Calculated properties

Calculations on Pb8MnSi6O21 (R-3c) with r2SCAN+U yield an ab-plane effective electron mass of 2.1 m₀ and an effective mass of electrons along the crystallographic c axis of 1.8 m₀. Calculations on Bi3Li2S6Tl (C2/m) with r2SCAN yield an effective mass of electrons at an angle of 5° to [101] of 0.16 m₀, an electron effective mass along the b axis of 0.27 m₀ and an electron mass 21° off the c-axis of 0.45 m₀. Calculations on AgF8GeH2 (P-1) with r2SCAN+rVV10 yield an electron mass 13° off the c-axis of 9.6 m₀ and an electron mass 12° off the a-axis of 22 m₀. With r2SCAN+rVV10, we obtain for KMgPO4·6H2O (Pmn2_1) an effective electron mass in the a direction of 0.52 m₀, an effective mass of electrons along the crystallographic c axis of 0.52 m₀ and an electron effective mass along the b axis of 0.53 m₀. With r2SCAN+rVV10, we obtain for AlCl4Cs (Pnma) an effective electron mass in the a direction of 0.43 m₀, an electron effective mass along the b axis of 0.44 m₀ and an effective mass of electrons along the crystallographic c axis of 0.44 m₀. With r2SCAN+rVV10, we obtain for C20H12Cl2N2Pd (P-1) an effective mass of electrons at an angle of 4° to [10−1] of 1.2 m₀, an effective electron mass along a direction 16° from [010] of 3.0 m₀ and an electron effective mass at 27° from the normal to the bc plane of 8.8 m₀. With r2SCAN, we obtain for BrF8H2Rb (C2/m) an effective electron mass in the a direction of 13 m₀ and an electron effective mass along the b axis of 20 m₀. Calculations on Rb2U3MoO12 (C2/m) with r2SCAN+U yield an electron mass 2° off the a-axis of 3.6 m₀, an electron effective mass along the b axis of 7.9 m₀ and an effective mass of electrons at an angle of 2° to the normal of the ab plane of 40 m₀. Calculations on O12Pr5Ta2 (C2/m) with r2SCAN yield an electron effective mass along the b axis of 2.5 m₀ and an effective mass of electrons along the crystallographic c axis of 3.4 m₀. Calculations on C6H6ClN (Pnma) with r2SCAN+rVV10 yield an electron effective mass along the b axis of 0.85 m₀, an effective electron mass in the a direction of 1.0 m₀ and an effective mass of electrons along the crystallographic c axis of 1.1 m₀. Calculations on Mo2O5 (Pmmn) with r2SCAN+U+rVV10 yield an effective electron mass in the a direction of 0.40 m₀, an effective mass of electrons along the crystallographic c axis of 0.73 m₀ and an electron effective mass along the b axis of 47 m₀. With r2SCAN+U, we obtain for Bi3Cr2FeO12 (C2/c) an electron mass 4° off the c-axis of 1.9 m₀, an electron effective mass at 4° from the normal to the bc plane of 7.0 m₀ and an electron effective mass along the b axis of 12 m₀. With r2SCAN, we obtain for kyawthuite (BiO4Sb) (C2/c) an effective electron mass along c* of 0.50 m₀, an effective electron mass in the a direction of 0.59 m₀ and an electron effective mass along the b axis of 0.71 m₀. Calculations on CaF2N2 (C2/m) with r2SCAN+rVV10 yield an electron effective mass along the b axis of 1.5 m₀, an electron mass 7° off the a-axis of 11 m₀ and an effective mass of electrons at an angle of 7° to the normal of the ab plane of 32 m₀. With r2SCAN+U, we obtain for FeO12P4 (P2_1) an electron effective mass along the b axis of 7.9 m₀. Calculations on Al2BaO14P4 (P-1) with r2SCAN yield an effective mass of electrons at an angle of 3° to [10−1] of 0.61 m₀, an effective mass of electrons at an angle of 19° to [111] of 0.70 m₀ and an effective mass of electrons at an angle of 10° to [1−11] of 0.74 m₀. Calculations on O5Pb2Te (C2/c) with r2SCAN yield an electron effective mass along the b axis of 0.41 m₀, an effective mass of electrons at an angle of 9° to the normal of the ab plane of 0.45 m₀ and an electron mass 9° off the a-axis of 0.75 m₀. Calculations on LaPrI6 (Amm2) with r2SCAN+rVV10 yield an electron effective mass along the b axis of 0.86 m₀, an effective electron mass in the a direction of 1.3 m₀ and an effective mass of electrons along the crystallographic c axis of 1.7 m₀. Calculations on FeFrI3 (C2/c) with r2SCAN+U+rVV10 yield an effective electron mass in the a direction of 2.6 m₀, an effective mass of electrons along the crystallographic c axis of 6.3 m₀ and an electron effective mass along the b axis of 13 m₀. With r2SCAN+rVV10, we obtain for Cd5ZnBr12 (C2/m) an effective electron mass in the a direction of 0.28 m₀, an electron effective mass along the b axis of 0.28 m₀ and an effective electron mass along c* of 0.31 m₀. Calculations on KDy(C2O4)(SO4)·H2O (P2_1/c) with r2SCAN+rVV10 yield an electron effective mass along the b axis of 1.7 m₀, an electron effective mass at 7° from the normal to the bc plane of 10 m₀ and an electron mass 7° off the c-axis of 12 m₀. Calculations on Ag2BaSeSiTe3 (P1) with r2SCAN+rVV10 yield an effective mass of electrons at an angle of 12° to [110] of 0.31 m₀, an effective mass of electrons at an angle of 19° to [101] of 0.43 m₀ and an effective mass of electrons at an angle of 10° to [1−1−1] of 0.52 m₀. Calculations on EuH2 (Pnma) with r2SCAN yield an electron effective mass along the b axis of 0.66 m₀, an effective electron mass in the a direction of 0.86 m₀ and an effective mass of electrons along the crystallographic c axis of 1.3 m₀. Calculations on C5H16ClN2O4PPd (P-1) with r2SCAN+rVV10 yield an electron effective mass along the b axis of 2.0 m₀ and an electron mass 7° off the a-axis of 42 m₀.